Calculated properties

Formula	Symmetry	Case	Functional	Result	experiment
scheelite hafnium germanate	-	-	G₀W₀@r²SCAN	theoretical excess of the least direct gap over the band gap by G0W0, before the exciton 0.11 eV	-
monoclinic Fe$_{5}$Co$_{4}$Ge	C2/m	-	DFT-r2SCAN	shear modulus 109 GPa; Young's modulus 273 GPa	-
(30$\bar{3}$1) hexagonal La$_{2}$RhGe$_{3}$ surface	P6/mmm	-	DFT-r2SCAN	surface energy 1.14 J/m2	-
Bi3In2Se7I	Pnma	-	r²SCAN+rVV10	shear modulus 15 GPa; Young's modulus 38 GPa	-
monoclinic potassium hexaiodotellurate (K$_{2}$TeI$_{6}$)	P2$_{1}$/c	-	diffusion Monte Carlo on cohesion (with LDA's fixed nodes)	cohesive energy by diffusion Monte Carlo 2.19 eV per atom	-
TiV7	R-3m	-	DFT-PBEsol	volume 13.3 Å³/atom	-
Li3TbAs2	P-3m1	-	DFT-r2SCAN	formation energy -1.17 eV/atom	-
Zr2N2S	P63/mmc	-	AFQMC on cohesion (against r²SCAN)	correction by AFQMC to the cohesive energy 0.19 eV per atom	-
rhombohedral scandium(III) oxide (Sc$_{2}$O$_{3}$)	R$\bar{3}$c	-	the RPA on formation and cohesion (on r²SCAN's orbitals)	cohesive energy by the RPA 6.88 eV per atom; formation energy by the RPA -3.84 eV per atom	Sc2O3 (Ia-3): cohesive energy = 7.07 eV per atom (heats of formation), formation enthalpy = -1906.7 kJ/mol, or -3.9523 eV/atom (298 K)
Ba3SiO5	I4/mcm	gap: HSE06, wavelength: 589, thickness: 500	an independent-particle absorption spectrum (r²SCAN, shifted to HSE06's gap)	theoretical height of the onset of absorption above the band gap 0.51 eV; refractive index at 589 nm 1.87; birefringence at 589 nm 0.009	-
trigonal Fe$_{6}$Ga$_{2}$B	P$\bar{3}$m1	-	DFT-r2SCAN	density 7.68 g/cm³; energy above competing phases 118 meV/atom; cohesive energy 4.47 eV/atom; states at Fermi level 0.49 per eV per atom	-
trigonal BaCd$_{2}$Cl$_{6}$	P$\bar{3}$1m	-	r²SCAN+rVV10	volume 29.0 Å³/atom	-